Computed values

At the optB88-vdW level, Ag₃NbS₂Se₂ (space group Cmm2) (remark: doubtful: it includes the strain energy of another functional's geometry) shows a heat of formation of -0.46 eV atom⁻¹. At the SG4 level, CsCuC₂ (space group P4/mmm) shows a heat of formation of 0.42 eV atom⁻¹. At the DFT-LDA level, SrPbMo2O8 (space group I-4) (remark: doubtful: it includes the strain energy of another functional's geometry) shows a heat of formation of -2.48 eV atom⁻¹. At the DFT (r2SCAN) level, Mo₃Si₂ (space group P4/mbm) shows a heat of formation of -0.26 eV atom⁻¹.